First-principles data

When MoPt2Si3 on CdS(0001) is calculated with r2SCAN, the interface energy E_int is 0.92 J/m2.
We ran r²SCAN+rVV10 on a film of cubic cesium(110) on cubic lithium zinc phosphide (110) and found that its smallest cross-interface atomic separation is 3.29 angstrom and its interface dipole potential is -1.69 eV.
When I41/amd TiO2(112) on Pa-3 PtP2(110) is calculated with r²SCAN+rVV10, the work per unit area to separate the interface into two free surfaces is 0.75 J/m2, the smallest cross-interface atomic separation is 1.64 angstrom and the interface dipole potential is 0.22 eV.
When a film of hexagonal Ti2GaN(0001) on hexagonal CaIn2P2(0001) is calculated with r²SCAN+rVV10, the smallest cross-interface atomic separation is 2.80 angstrom and the interface dipole potential is 0.31 eV.
When a film of orthorhombic potassium trisulfide (010) on tetragonal calcium peroxide (001) is calculated with r²SCAN+rVV10, the work per unit area to separate the interface into two free surfaces is 0.48 J/m2, the smallest cross-interface atomic separation is 2.71 angstrom and the interface dipole potential is -0.97 eV.
When largely disordered Zn3Nb/a-ZrO2, interfacial oxygen 4.5 nm⁻² is calculated with r2SCAN (remark: a learned potential made the glass; this method failed its lab check), the eWF is 4.203 eV.
When a film of tetragonal yttrium phosphate (100) on orthorhombic Ca3GeO(110) is calculated with r²SCAN+rVV10, the work per unit area to separate the interface into two free surfaces is 1.42 J/m2, the smallest cross-interface atomic separation is 2.14 angstrom and the interface dipole potential is 0.54 eV.
When a film of orthorhombic silicon disulfide (010) on tetragonal Cu2CdGeTe4(001) is calculated with r²SCAN+rVV10, the work per unit area to separate the interface into two free surfaces is 0.19 J/m2, the smallest cross-interface atomic separation is 2.42 angstrom and the interface dipole potential is -0.45 eV.
We ran r2SCAN on Mg2Cu in contact with 4H-SiC(000-1) and found that its interface energy E_int is 1.27 J/m2.
We ran r²SCAN with HSE06 band edges on ZrOs in contact with AlGaN2(0001) (remark: this method failed its lab check) and found that its Schottky barrier Φn is 1.39 eV and its Schottky barrier Φp is 2.79 eV.
When F-43m CuI(110) on I-42d CuAlTe2(110), fit 2 is calculated with r²SCAN+rVV10 with dielectric-dependent hybrid r²SCAN band edges (remark: this method missed its lab check), the band offset VBM(CuI) − VBM(CuAlTe2) is -0.25 eV and the band offset CBM(CuI) − CBM(CuAlTe2) is 0.46 eV.
We ran r²SCAN with HSE06 band edges on purple plague in contact with cadmium sulfide (10-10) (remark: this method failed a lab check: a barrier's change between two contacts on one III–V crystal; this method failed a lab check: a barrier's change between two nitrides or other such compounds on Si or Ge) and found that its Schottky barrier Φn is -0.02 eV and its Schottky barrier Φp is 2.19 eV.
We ran r²SCAN+rVV10 on a film of monoclinic titanium monoxide (001) on tetragonal Zr9S2(101) and found that its work per unit area to separate the interface into two free surfaces is 2.84 J/m2, its smallest cross-interface atomic separation is 2.04 angstrom and its work function difference (TiO minus Zr9S2) is 0.61 eV.
We ran r2SCAN on WIr3 in contact with AlGaN2(000-1) and found that its interface energy E_int is 2.62 J/m2.
When a film of cubic ZrIr3(110) on orthorhombic Ta5B6(010) is calculated with r²SCAN+rVV10, the smallest cross-interface atomic separation is 1.90 angstrom.
We ran r²SCAN+rVV10 with HSE06 band edges on cubic niobium-tin(110) deposited on tetragonal copper indium telluride (110) (remark: this method failed a lab check: a barrier's change between two metals on one substrate) and found that its Schottky barrier Φn is 0.54 eV and its Schottky barrier Φp is 0.29 eV.
We ran r²SCAN+rVV10 on a film of cubic zinc gallate (110) on silicon carbide (110) [F-43m] and found that its work per unit area to separate the interface into two free surfaces is 2.36 J/m2, its smallest cross-interface atomic separation is 1.65 angstrom and its interface dipole potential is 0.20 eV.
We ran HSE06 + SOC on an In0.1875Al0.125Ga0.6875As/In0.5Al0.5As0.3125P0.6875 heterostructure, (001) orientation, at the in-plane lattice constant of GaAs and found that its band offset CBM(In0.5Al0.5As0.3125P0.6875) − CBM(In0.1875Al0.125Ga0.6875As) is 0.275 eV, its band offset VBM(In0.1875Al0.125Ga0.6875As) − VBM(In0.5Al0.5As0.3125P0.6875) is 0.541 eV, its calculated band gap of In0.1875Al0.125Ga0.6875As is 1.229 eV and its calculated band gap of In0.5Al0.5As0.3125P0.6875 is 2.046 eV.
We ran r²SCAN+rVV10 on a film of orthorhombic tungsten ditelluride (001) on orthorhombic barium carbonate (001) (remark: this method failed a lab check: work of separation) and found that its work per unit area to separate the interface into two free surfaces is 0.32 J/m2.
We ran r²SCAN+rVV10 on a film of rhombohedral aluminum fluoride (11-20) on cubic nickel monoaluminide (110) (remark: this method missed its lab check) and found that its out-of-plane static permittivity of the film's bulk crystal is 4.74 and its electronic contribution to the film material's bulk dielectric constant along the normal is 1.98.
We ran r²SCAN+rVV10 with HSE06 band edges on cubic Co2MnGa(100) deposited on cubic magnesium sulfide (100) (remark: this method failed a lab check: a barrier's change between two metals on one substrate) and found that its Schottky barrier Φn is 0.55 eV and its Schottky barrier Φp is 3.28 eV.
When P21/c Pd7Se2(001) on Fd-3m Ge(110) is calculated with r²SCAN+rVV10 with HSE06 band edges (remark: this method failed a lab check: a barrier's change between two metals on one substrate), the Schottky barrier Φn is 0.71 eV and the Schottky barrier Φp is -0.04 eV.
When Fm-3m HoTe(100) on F-43m GaAs(110) is calculated with r²SCAN+rVV10 with HSE06 band edges (remark: this method failed a lab check: a barrier's change between two metals on one substrate; 4f levels left out), the Schottky barrier Φn is 0.41 eV and the Schottky barrier Φp is 0.90 eV.
We ran r²SCAN+rVV10 on WTeS/MoSTe bilayer and found that its interlayer adhesion energy is 18.25 meV/Å², its vertical distance between the layers is 3.645 angstrom and its interface dipole energy is 0.149 eV.